DFT results

## AlSnInSc (Pmmm)
hybrid DFT (HSE06) results
compression modulus: 70 GPa

## MoTiN2 (Pmmn)
DFT (r2SCAN) results
electron-phonon coupling constant λ: 0.158
mean free path of electrons at 300 K: 14.68 nm